## Ti5Ta2C2N6 in P1
DFT-r2SCAN results
theoretical density: 7.55 g/cc
decomposition energy (negative if stable): 69 meV per atom
cohesive energy per atom: 7.05 eV per atom
electronic density of states at the Fermi level N(EF): 0.23 per eV per atom